Ba<sub>Rb</sub> in orthorhombic InRbCs<sub>2</sub>P<sub>2</sub> [Ibam] was studied in r²SCAN+rVV10 with HSE06 band edges, where its donor level (+/0) above E<sub>v</sub> equals 1.53 eV and its donor level (+/0) below E<sub>c</sub> equals 0.02 eV.

Within r²SCAN, a (11-20)-oriented hexagonal Sn<sub>2</sub>In<sub>3</sub>IrCa<sub>3</sub> surface [P-62m] (outermost layer a half-occupied layer of In, subsurface 2 In) is found to have a workfunction of 4.28 eV.

Eu<sub>Ca</sub> in triclinic ordered CaZr<sub>0.5</sub>Ti<sub>0.5</sub>SiO<sub>5</sub> [P-1] (in the growth that favours it most) was studied in r²SCAN with HSE06 band edges (remark: further charges may be stable), where its energy of formation for net charge +1 with the electron chemical potential at the VBM equals -2.94 eV and its energy of formation for net charge 0 with the electron chemical potential at the VBM equals 0.10 eV.

Within r²SCAN, a (111)-oriented B2 CuSc surface [Pm-3m] (outermost layer a half-occupied layer of Cu, subsurface Sc) is found to have a workfunction of 3.14 eV.